| compound | symmetry | system | theory | remark | result |
|---|---|---|---|---|---|
| OH-terminated α-quartz SiO2(0001) (9.7 geminal silanols/nm²) | - | etch step (*O)2Si(OH)2 + HF(g) → (*O)SiF(OH)2 + *OH (HF breaking the Si-O back bond), 1.44 nm² surface cell | ωB97M-V//r2SCAN+rVV10 with a CCSD(T) cluster correction | not checked against measurements | initial-state adsorption energy E_ads (negative values indicate binding) -0.44 eV; E(product) − E(separated reactants) 0.10 eV |
| hexagonal Ru | P63/mmc | free-standing 0.85 nm thick (0001) film, 4 ML thick | PBEsol on rescaled r2SCAN geometries | not checked against measurements | per-atom excess energy E_exc vs. bulk (0 K) 0.598 eV per atom; effective surface energy γ_eff at 0 K (excess energy per nominal area) 3.05 J m-2 |
| SiCl4 adsorbed on α-Al2O3(1-102) fluorinated to 8.2 terminal (μ1) F and 8.2 bridging F per nm² | - | associative (non-dissociative) adsorption at 0.82 nm⁻² | RPBE-D3//r2SCAN+rVV10 | not checked against measurements; the surface is metastable, as it has a lower form; at best metastable, as a reacted form is lower in r2SCAN+rVV10 | electronic adsorption energy ΔE_ads, exothermic negative -1.00 eV |
| the second intermediate in the aqueous cleavage of the Si-N bond of SiF2-NH in the ring SiF2NH(SiH2NH)2 (a cluster model of silicon nitride) by acid hydrolysis with H3O⁺ | - | 3 further explicit waters, etchant at 1 mol/L, associative path; at this point: adduct | B3LYP-D4/C-PCM | - | distance between the central Si and the leaving N 1.743 Å; length of the new Si-O bond 1.687 Å; ∠(new bond, bond to LG) 124 degrees |
| HCOOH on the (111) surface of rhodium precovered with 6.0 CO species per nm² | - | surface cell area 1.01 nm² | RPBE//rev-vdW-DF2 | the same calculation in rev-vdW-DF2 missed its lab check on clean surfaces | adsorbate binding energy (negative = attractive) -0.21 eV |
| Cl atom loss from gaseous IrH2Cl to form IrH2 | - | - | r2SCAN-D4//ωB97X-D3(BJ) | not checked against measurements | ΔE_diss(0 K) 3.54 eV |
| free-standing ZrO2 slab (parent phase: monoclinic P21/c, orientation: (-111), cation layers: 5) | - | with 1 adsorbed HCl per face in a 44 Å² surface unit cell | one-shot HSE06 on r2SCAN+rVV10 orbitals and geometries | not checked against measurements; sensitive to the arrangement of H; the k-mesh can miss a band edge | ionisation energy (mean of both faces) 7.93 eV; electron affinity averaged over both surfaces 2.70 eV; calculated energy gap (counting any surface states) 5.23 eV |
| Hf-doped anatase TiO2 (6 Hf replacing Ti per 8 f.u.) | - | single quasi-random structure, sp. gr. C2/m, a ≤ b (ideal anatase axes), single domain at 0 K, cell fixed at its stress-free shape and volume | PBEsol | the same calculation in r2SCAN+rVV10 missed its lab check | mean zero-frequency dielectric permittivity ε(0) 19.8; static dielectric tensor component εaa 22.7; static dielectric constant along b 21.6; static k value in the c direction 14.9 |
| polar Pca2₁ phase of ZrO2 with 6.25 cat.% Al and compensating vacancies on 1.56% of O sites | - | relaxed lattice parameters and positions (zero stress), one Zr30Al2O63 SQS, no configurational averaging | r2SCAN+rVV10 | not checked against measurements | bulk modulus (Voigt–Reuss–Hill average) 198 GPa; polycrystalline shear modulus in the Hill approximation 86 GPa |
| wurtzite-structure AlN with 6.25% anion-site occupancy by oxygen and 2.08% charge-compensating metal-site vacancies | - | zero stress, Al47N45O3 supercell, lowest-energy unconstrained polarization switching path found for 48 formula units | HSE06 on r2SCAN+rVV10 geometries | not checked against measurements | polarization switching barrier 80.1 meV per formula unit |
| clean Cu(100) single-crystal surface | - | ordered monolayer of the carboxylic acid C12H24O2 (R-COOH → RCOO* + ½ H2, R = undecyl), 2-molecule cell, 4.51 molecules/nm² | BEEF-vdW on rev-vdW-DF2 geometries | not checked against measurements | ΔE_rxn per molecule (vs uncoated surface + gas, negative if favourable) -1.44 eV; work function of the unfunctionalized surface 4.73 eV |
| aqueous [MoO2(C2H3O3)(OH)(H2O)] complex | - | distorted octahedral, singlet, ligand bound by 1 alcohol OH and 1 carboxyl O, protonated at coordinated alcohol O; ligand, in any protonation state: glycolate | ωB97M-V/SMD//B3LYP-D4 with no outer waters | - | Mo-O(carboxyl) bond order (Wiberg) 0.49; Wiberg bond order from Mo to the ligand's alcohol OH 0.20; smallest Mo–O(oxo) WBI 1.74; highest Mo–oxo Wiberg bond order 1.78; WBI(Mo–OH) 0.80; Wiberg bond index between molybdenum and the aqua ligand 0.17 |
| reaction of [Mo(OH)4(H2O)2] with HF in water to give [MoF(OH)3(H2O)2] and H2O | - | - | PBE0-D3(BJ)/SMD//B3LYP-D4 with 12 explicit outer waters | not checked against measurements, and ωB97M-V/SMD's mean absolute error on binding constants is 1.8 log units | log Keq at 25 °C 3.3 |
| gas-phase reaction TiCp(OMe)3 + NH3 → TiCp(NH2)(OMe)2 + MeOH | - | - | transition-state theory on CCSD(T)//PBE0-D3(BJ) | not checked against measurements; the barrier from the reactants' complex may be much higher | log10 k_eff (s⁻¹) per molecule at 100 Pa co-reactant pressure and 200 °C -6.0; log10 k_eff (s⁻¹) per molecule at 100 Pa co-reactant pressure and 300 °C -4.6; log10 k_eff (s⁻¹) per molecule at 100 Pa co-reactant pressure and 400 °C -3.6 |
| perovskite-phase SrTiO3 | - | (001) film, 0% biaxial strain, space group P1, pseudocubic axes with a ≤ b, single domain, T = 0 K, constant strain | LDA | the same calculation in r2SCAN+rVV10 missed its lab check; a very soft mode makes the permittivity uncertain normal to the film; functionals disagree on how polar it is; the cell is polar, so this may be a frozen ferroelectric's response; its symmetry isn't settled; omits the quantum motion that keeps real SrTiO3 non-polar | lowest principal value of the static dielectric constant κ 417; second-largest principal static dielectric constant 1430; largest principal zero-frequency dielectric constant 3680 |
| Sb substituting for Si at the (101) twin boundary in C54 TiSi2 | - | one solute atom per 0.80 nm², with a the shortest axis and c the longest | r²SCAN | not checked against measurements | impurity segregation energy at the most favourable site with respect to a substitutional lattice site in bulk TiSi2 (negative = exothermic) 0.30 eV |
| gaseous Ru(C5Me5)(C11H11) (C11H11 has SMILES Cc1ccc(C)[c-]2cccc12) | - | from the crystal with space group P21/c, 4 formula units per primitive cell | rev-vdW-DF2 | - | dipole moment magnitude 1.50 D; average Ru-C bond distance 2.191 Å |
| germanium (100) surface, initially bare with p(2×2) buckled dimers, with 18.8 × 10¹⁴ O atoms/cm² adsorbed | - | reaction 1/2 O2(g) → O(surface), 1.28 nm² surface cell | rev-vdW-DF2//r2SCAN+rVV10 | r2SCAN+rVV10 missed its lab check on metals; a rebuilt layer, which a real surface needn't reach | coverage-averaged reaction energy, 0 → this coverage -2.57 eV; avg. reaction energy, initial coverage 12.5 nm⁻², final coverage as stated -2.42 eV |
| amorphous InGaZnO4 | - | Zn atom (with a share of the trapped electrons; neighbours O at 1.95, 2.00 and 2.14 Å; nearest metal Zn at 2.48 Å; 3.54 Å from the defect) at interstitial H (charge -1; as a hydroxyl; nearest metals Zn at 2.3 Å, In at 2.4 Å, Zn at 2.4 Å, Zn at 2.5 Å and Zn at 2.8 Å) | HSE06 ΔSCF on r2SCAN geometries | not checked against measurements; a learned potential made the glass; it may ionize in a larger cell; metals trap two of the electrons, and in HSE06 such forms are almost never as stable as charge +1; includes a lasting rearrangement of the glass; without the cell's charged background, about 0.2 eV higher per unit of positive charge | core-electron binding energy shift ΔCEBE of Zn 2p from the Zn mean in the defect-free film -0.82 eV |
| HfSiO4 | I41/amd | vacancy of Si, net spin 3 μB at charge +1 and 2 μB at charge 0 | DD-r2SCAN | the same atoms are lower as another defect; the spin is unsure; such values missed their lab check | vertical transition energy for radiative electron capture, initial charge state +1 4.57 eV; vertical photoionisation energy for electron release from charge state 0 7.79 eV; vertical luminescence energy for valence-band hole capture, initial defect charge 0 0.80 eV; E_opt (vertical), hole photoionization to the valence band from charge +1 4.02 eV |
| gaseous TiCl4(PMe3) | - | name: tetrachloro(trimethylphosphine)titanium | r2SCAN-D4//ωB97X-D3(BJ) | not checked against measurements | vertical ionization potential 8.78 eV; adiabatic ionization potential 8.02 eV; vertical electron affinity EA_v 1.64 eV; adiabatic electron affinity Eea 2.15 eV; vertical detachment energy (VDE) of the anion 2.40 eV |
| amorphous Si3N4 with 4.3 NH2 and 4.3 NH per nm² | - | reaction [C4H10O3Si]H* + HfCl4 → [C4H10O3Si]HfCl3* + HCl at a full inhibitor layer of butyltrihydroxysilane (bound by Si(nBu)(OH)3 + NH2* → SiC4H11O3* + NH3; 3.4 per nm²), less one molecule per cell,, 1.16 nm² cell | optB88-vdW//r2SCAN+rVV10 | not checked against measurements; its edge-sharing tetrahedra may be unusually reactive; one patch of a glass that a learned potential made; the reference layer relaxed to a lower form; the slab has a lower form | E(adsorbed products) − E(separated reactants) -0.98 eV; overall reaction energy, separated reactants to separated products -0.59 eV |
| gas-phase reaction YCp2(tBu) → YCp2 + tBu | - | - | a collision-limit estimate on ωB97M-V//PBE0-D3(BJ) | not checked against measurements | upper limit of log10 k∞ (k∞ in s⁻¹) at 200 °C -6.8; upper limit of log10 k∞ (k∞ in s⁻¹) at 300 °C -2.0; upper limit of log10 k∞ (k∞ in s⁻¹) at 400 °C 1.3 |
| amorphous In-Ga-Zn oxide (In:Ga:Zn = 1:1:2) | - | O atom (bonded to 1 In, 1 Ga and 1 Zn at 1.82 to 2.17 Å), defect-free, quenched sample 1 | HSE06 on r2SCAN geometries | such values missed their lab check; a learned potential made the glass | ¹⁷O quadrupole coupling constant (C_Q) 5.67 MHz |
| oxygen vacancy in amorphous In–Zn–O (In:Zn = 1:1) | - | realization no. 5 of the 162-atom cell | HISS + transition-state theory with r2SCAN prefactors | a learned potential made the glass; not checked against measurements; the highest saddle's energy is only estimated; corrected for the glass's own relaxation | defect diffusivity at 100 °C in charge state +2, as log10(D in cm²/s) -19.3; defect diffusivity at 200 °C in charge state +2, as log10(D in cm²/s) -15.6; defect diffusivity at 300 °C in charge state +2, as log10(D in cm²/s) -13.3; defect diffusivity at 400 °C in charge state +2, as log10(D in cm²/s) -11.7 |
| [Au(HSO4)(OH)(H2O)2]⁺(aq) | - | square planar, singlet, ligand bound by 1 sulfuryl O, protonated at sulfuryl O; ligand, in any protonation state: sulfate | ωB97M-V/SMD//B3LYP-D4 with no outer waters | - | Wiberg bond order from Au to the ligand's sulfuryl O 0.46; WBI(Au–OH) 0.58; lowest Wiberg index between gold and an aqua ligand 0.29; highest WBI among the Au–H2O bonds 0.34 |
| the reaction SiH2I2* → SiHI2* + H* on Si-terminated hexagonal MoSi2(10-11) | - | - | RPBE//rev-vdW-DF2 | not checked against measurements; the surface itself rearranges; an adsorbate has partly split | ΔE of reaction with adsorbates at infinite separation -0.73 eV |
| amorphous In-Ga-Zn oxide (In:Ga:Zn = 2:1:1) | - | O atom (bonded to 3 In and 1 Ga; 2.90 Å from the defect) at an O vacancy holding one H (charge -1; as H on metal; the missing O was bonded to 3 In and 1 Zn; nearest metals Ga at 1.6 Å, In at 1.7 Å, In at 2.4 Å, Zn at 3.0 Å and In at 3.6 Å) | LAK on r2SCAN geometries | such values missed their lab check; a learned potential made the glass; metals trap two of the electrons, and in HSE06 such forms are almost never as stable as charge +1 | ¹⁷O quadrupole coupling constant (C_Q) 2.47 MHz |
| GaN:Zn (P6₃mc) with [Zn] = 6.1×10²⁰ cm⁻³ (1.39% of Ga sites) | - | neutral dopants arranged periodically, fixed undoped r2SCAN cell, without spin-orbit interaction | LAK on r2SCAN geometries | not checked against measurements | number of free holes contributed by each dopant atom 1 |
| Σ33 (225)[1-10] symmetric tilt grain boundary in rock-salt MgO | - | - | PBEsol | not checked against measurements | W_sep 2.14 J m-2 |
| zinc-blende GaAs | - | strontium replacing gallium, 1×10²⁰ cm⁻³ defects in the -1 charge state, Sr displaced from the lattice site on relaxation, without phonon–carrier scattering | r2SCAN + T-matrix and Boltzmann transport | this method missed its lab check on dopants that give free carriers; the defect's scattering is probably a little low; rough, as an atom is too loosely held to be harmonic | mean phonon relaxation rate due to defect scattering at 0.5 THz 0.40 ns⁻¹; mean phonon relaxation rate due to defect scattering at 1 THz 250 ns⁻¹; mean phonon relaxation rate due to defect scattering at 1.5 THz 84 ns⁻¹; mean phonon relaxation rate due to defect scattering at 2 THz 94 ns⁻¹; mean phonon relaxation rate due to defect scattering at 3 THz 64 ns⁻¹; mean phonon relaxation rate due to defect scattering at 4 THz 29 ns⁻¹ |
| a-Ga2O3 | - | O atom (bonded to 3 Ga; 3.43 Å from the defect) at an O vacancy (charge 0; the missing O was bonded to 2 Ga; nearest metals Ga at 1.3 Å, Ga at 1.6 Å, Ga at 3.0 Å, Ga at 3.5 Å and Ga at 3.7 Å) | LAK on r2SCAN geometries | such values missed their lab check; a learned potential made the glass; includes a lasting rearrangement of the glass; the sign means little, as η is near 1 | ¹⁷O quadrupole coupling constant (C_Q) -4.29 MHz |